1. gas-phase dissociative ionization e⁻ + WPhF5 → WF5 + Ph⁺ + 2 e⁻: B2GP-PLYP-D3(BJ)//ωB97X-D3(BJ) (remark: not checked against measurements) thermochemical onset at 0 K 10.84 eV
2. gas-phase dissociative electron attachment e⁻ + Ga(OEt)3 → Ga(OEt)2⁻ + OEt: PBE0-D3(BJ)//ωB97X-D3(BJ) (remark: not checked against measurements; a structure keeps a stray imaginary mode) thermochemical onset at 0 K 1.34 eV
3. the gas-phase dissociative ionization e⁻ + SnH2F2 → SnH2F⁺ + F + 2 e⁻: r²SCAN-D4//ωB97X-D3(BJ) (remark: not checked against measurements) thermochemical onset at 0 K 13.16 eV
4. gas-phase dissociative electron attachment e⁻ + ScCl2(OMe) → ScCl(OMe)⁻ + Cl: r²SCAN-D4//ωB97X-D3(BJ) (remark: not checked against measurements) thermochemical onset at 0 K 4.36 eV
5. the gas-phase dissociative electron attachment e⁻ + C2F5Br → CF2BrCF2 + F⁻, parent molecule: bromopentafluoroethane: B2GP-PLYP-D3(BJ)//ωB97X-D3(BJ) (remark: not checked against measurements) thermochemical onset at 0 K 1.79 eV
6. the gas-phase dissociative ionization e⁻ + PPhCl2 → PPhCl⁺ + Cl + 2 e⁻: B2GP-PLYP-D3(BJ)//ωB97X-D3(BJ) (remark: not checked against measurements) thermochemical onset at 0 K 10.63 eV
7. the gas-phase dissociative electron attachment e⁻ + RhF(OH) → RhF⁻ + OH: r²SCAN-D4//ωB97X-D3(BJ) (remark: not checked against measurements; a ground state's spin is unsure; an electronic state is unsure) thermochemical onset at 0 K 2.14 eV
8. the gas-phase dissociative electron attachment e⁻ + BHFCl → BHCl⁻ + F: PBE0-D3(BJ)//ωB97X-D3(BJ) (remark: not checked against measurements) thermochemical onset at 0 K 6.53 eV